DFT results

r2SCAN+rVV10 with HSE06 band edges gives a cubic titanium nitride (100)/cubic boron phosphide (100) Schottky contact (remark: this method failed a lab check: a barrier's change between two metals on one substrate) an n-type Schottky barrier height of 1.19 eV and a p-type Schottky barrier height of 0.755 eV.
r2SCAN+rVV10 with HSE06 band edges gives P63/mmc Ta2GaC(0001) on P-3m1 Ag2BaS2(10-11) (remark: this method failed a lab check: a barrier's change between two metals on one substrate) an n-type Schottky barrier height of 0.0188 eV and a p-type Schottky barrier height of 1.97 eV.
r2SCAN+rVV10 with HSE06 band edges predicts that a hexagonal chromium aluminum carbide (0001)/orthorhombic tin monosulfide (100) Schottky contact (remark: this method failed a lab check: a barrier's change between two metals on one substrate) has an n-type Schottky barrier height of 0.899 eV and a p-type Schottky barrier height of 0.329 eV.
r2SCAN with hybrid band edges predicts that a-AlTaO<sub>4</sub> deposited on 4H-SiC (remark: a learned potential made the glass; this method failed a lab check: barrier for electrons) has a conduction band discontinuity (AlTaO<sub>4</sub> relative to 4H-SiC) of 0.514 eV.
r2SCAN with HSE06 band edges gives a thallium contact to boron arsenide (001) (remark: this method failed a lab check: a barrier's change between two contacts on one III–V crystal; this method failed a lab check: a barrier's change between two nitrides or other such compounds on Si or Ge) an n-type Schottky barrier height of 1.59 eV and a p-type Schottky barrier height of 0.168 eV.
r2SCAN+rVV10 with HSE06 band edges predicts that Fm-3m GdSb(100) on P-3m1 SrMg2N2(0001), fit 3 (remark: this method failed a lab check: a barrier's change between two metals on one substrate; 4f levels left out) has an n-type Schottky barrier height of 1.48 eV and a p-type Schottky barrier height of 1.47 eV.
r2SCAN+rVV10 with HSE06 band edges gives Pm-3m LaCd(110) on F-43m LiZnN(110) (remark: this method failed a lab check: a barrier's change between two metals on one substrate) an n-type Schottky barrier height of 0.212 eV and a p-type Schottky barrier height of 1.69 eV.
r2SCAN+rVV10 with HSE06 band edges predicts that a tetragonal indium(101)/cubic ScNiSb(110) Schottky contact (remark: this method failed a lab check: a barrier's change between two metals on one substrate) has an n-type Schottky barrier height of 0.215 eV and a p-type Schottky barrier height of 0.146 eV.
r2SCAN with hybrid band edges predicts that amorphous Nb0.5Si0.5O1.37N0.59 on GaN (remark: a learned potential made the glass; this method failed a lab check: barrier for electrons) has a conduction band discontinuity (Nb<sub>0.5</sub>Si<sub>0.5</sub>O<sub>1.37</sub>N<sub>0.59</sub> relative to GaN) of 0.707 eV.
r2SCAN+rVV10 with HSE06 band edges predicts that an orthorhombic trinickel boride (011)/tetragonal Cu<sub>2</sub>HgGeS<sub>4</sub>(110) Schottky contact (remark: this method failed a lab check: a barrier's change between two metals on one substrate) has an n-type Schottky barrier height of 0.486 eV and a p-type Schottky barrier height of 0.597 eV.
r2SCAN+rVV10 with HSE06 band edges gives an orthorhombic nickel monosilicide (001)/tetragonal Cu<sub>2</sub>HgGeS<sub>4</sub>(103) Schottky contact (remark: this method failed a lab check: a barrier's change between two metals on one substrate) an n-type Schottky barrier height of 0.216 eV and a p-type Schottky barrier height of 0.868 eV.
r2SCAN+rVV10 with HSE06 band edges gives a cubic silver(100)/triclinic HZO(110) [baddeleyite (110)] Schottky contact, lattice match 2 (remark: this method failed a lab check: a barrier's change between two metals on one substrate) an n-type Schottky barrier height of 1.97 eV and a p-type Schottky barrier height of 3.40 eV.
r2SCAN+rVV10 with HSE06 band edges gives a cubic nickel disilicide (111)/monoclinic neodymium niobate (22-1) Schottky contact (remark: this method failed a lab check: a barrier's change between two metals on one substrate; 4f levels left out) an n-type Schottky barrier height of 0.951 eV and a p-type Schottky barrier height of 4.23 eV.
r2SCAN+rVV10 with HSE06 band edges predicts that a hexagonal molybdenum mononitride (10-10)/cubic potassium zinc fluoride (100) Schottky contact (remark: this method failed a lab check: a barrier's change between two metals on one substrate) has an n-type Schottky barrier height of 1.55 eV and a p-type Schottky barrier height of 4.82 eV.
r2SCAN+rVV10 with HSE06 band edges gives Pm-3n Nb3Ge(100) on I-4 ZnGa2S4(100) (remark: this method failed a lab check: a barrier's change between two metals on one substrate) an n-type Schottky barrier height of 1.84 eV and a p-type Schottky barrier height of 1.73 eV.
r2SCAN+rVV10 with HSE06 band edges predicts that a tantalum diselenide contact to tin monoxide monolayer (remark: this method failed a lab check: a barrier's change between two contacts, against spectra) has an n-type Schottky barrier height of 3.03 eV and a p-type Schottky barrier height of 0.960 eV.